Calculated properties

Q: What does DFT (r2SCAN) give for the (331) surface of Ru16AuSi15 (space group Fm-3m)?
A: The surface energy is 1.92 J/m².

Q: What does r²SCAN+U give for SrZn15V16O48 (space group P1)?
A: The density is 5.09 g/cm³ and the energy above competing phases is 43 meV/atom.

Task: estimate the the study of adsorption in HSE06 (starting from r²SCAN's structures) result for the (10-14) surface of ScHfN2 (space group R-3m).
Answer: adsorption energy of H by HSE06 -0.23 eV, adsorption energy of Cl by HSE06 -2.24 eV and adsorption energy of H less that of Cl by HSE06 2.01 eV

Task: estimate the a fit to the RPA's screening (on r²SCAN's bands) result for HgGa2Se2 (space group R-3m).
Answer: inverse range of the screening 1.17 Å⁻¹

Q: What does an optimally tuned hybrid (PBE-based, with a spin-orbit correction) give for spinel magnesium scandium selenide?
A: The calculated excess of the least direct gap over the band gap, by the optimally tuned hybrid is 0.00 eV.

Q: What does hybrid DFT (HSE06) give for K2SrZn2O4 (space group C2/m)?
A: The calculated least direct gap is 3.56 eV and the calculated band gap with spin-orbit coupling is 3.52 eV.

Task: estimate the DFT (r2SCAN) result for BiAuO2 (space group P21/m).
Answer: volume 17.5 Å³ per atom

Q: What does GW (G₀W₀@r²SCAN) give for LiVOF4 (space group P-1)?
A: The calculated band gap is 3.63 eV.